In3NpCl7 (space group Cm) was studied in r2SCAN+rVV10, where its electron effective mass in a direction tilted 10 degrees from the a axis equals 24 m_0, its effective electron mass in the b direction equals 31 m_0 and its electron effective mass at 10° from the normal to the ab plane equals 31 m_0.

monoclinic NiPS (space group P2$_1$/c) was studied in r2SCAN meta-GGA, where its shortest P–S distance equals 2.13 Å and its shortest Ni–P distance equals 2.28 Å.

cubic Cs$_4$In$_3$PuBr$_{12}$ (space group Im$\bar{3}$m) was studied in r2SCAN+U, where its electric field gradient V$_{zz}$ at Cs equals 1.26 ×10²¹ V/m², its electric field gradient asymmetry η at the cesium nucleus equals 0.03, its magnitude of e²qQ/h at the Cs site equals 0.105 MHz, its highest Cs NQR frequency equals 0.022 MHz, its electric field gradient V$_{zz}$ at In equals 6.56 ×10²¹ V/m² and its electric field gradient asymmetry η at the indium nucleus equals 0.01.

SrCoTeO5 (space group C2/c) was studied in r2SCAN+U shifted to the HSE06 gap, where its direct optical absorption onset E$_{onset}$ at 1 μm⁻¹ equals 3.56 eV, its theoretical onset energy in excess of the band gap E$_g$ equals 0.80 eV, its direct optical absorption onset E$_{onset}$ at 10 μm⁻¹ equals 4.33 eV, its 589 nm absorption coefficient due to k-conserving transitions equals 0.00 per μm and its ideal PCE at 0.5 μm absorber thickness (direct transitions only) equals 1.6 %.

Within r2SCAN meta-GGA, monoclinic SrSc(PO$_4$)$_2$ (space group C2/m) is found to have a m$_h$* (∥ b) of 1.4 m_0 and a m$_h$* (∥ a) of 1.4 m_0.

Within r2SCAN meta-GGA, orthorhombic WPdB (space group Cmcm) is found to have a ħω_p of 5.13 eV, a Fermi velocity v$_F$ (rms) of 5.53 ×10⁵ m/s, a ρλ of 11.9 ×10⁻¹⁶ Ω m², an ω$_p$,min of 3.75 eV, a maximum plasma frequency of 6.10 eV and a ρλ product along the best axis of 8.36 ×10⁻¹⁶ Ω m².

Within r2SCAN meta-GGA, orthorhombic LaPd$_2$Ga$_4$ (space group Pnma) is found to have a V/N of 18.6 Å3/atom.

Within r2SCAN+U, cubic NaMn$_7$O$_{12}$ is found to have an occupation n_3d per Mn atom of 4.9, a normalized first moment of the occupied Mn 3d projected density of states about E$_F$ of -4.65 eV, an occupation n_2p per O atom of 5.0 and a normalized first moment of the occupied O 2p projected density of states about E$_F$ of -4.17 eV.

Within r2SCAN meta-GGA, orthorhombic SrZnOSe (space group Pnma) is found to have a mean Sr Bader volume of 18.7 Å3, a mean Zn Bader volume of 13.2 Å3, a mean O Bader volume of 16.3 Å3 and a mean Se Bader volume of 35.9 Å3.

orthorhombic DyCrB$_4$ (space group Pbam) was studied in r2SCAN meta-GGA, where its formation energy equals -0.72 eV per atom.

Within r2SCAN meta-GGA, hexagonal LaRh$_2$Zn$_3$ (space group P6/mmm) is found to have an electric field gradient V$_{zz}$ at Zn of 6.67 ×10²¹ V/m², an electric field gradient asymmetry η at the zinc nucleus of 0.32, a magnitude of e²qQ/h at the Zn site of 19.7 MHz and a highest Zn NQR frequency of 5.79 MHz.

hexagonal PtNb$_4$S$_8$ (space group P6$_3$/mmc) was studied in r2SCAN meta-GGA, where its incompressibility equals 92 GPa.

Within r2SCAN meta-GGA, orthorhombic HfTa$_5$W$_6$ (space group Immm) is found to have a DOS at the Fermi level of 0.86 per eV per atom.

monoclinic Cs$_2$GeS$_4$ (space group C2/m) was studied in r2SCAN + SOC, where its electronic band gap at the r2SCAN+SOC level equals 2.73 eV.

orthorhombic BaMg$_{10}$Ag$_2$ (space group Fmmm) was studied in r2SCAN meta-GGA, where its Ag–Ag nearest-neighbor distance equals 2.88 Å, its shortest Mg–Ag distance equals 2.88 Å, its Mg–Mg nearest-neighbor distance equals 2.88 Å and its shortest Ba–Mg distance equals 3.66 Å.

Pd3Au2Bi (space group Cmmm) was studied in r2SCAN meta-GGA, where its shortest Pd–Au distance equals 2.82 Å and its shortest Pd–Bi distance equals 2.89 Å.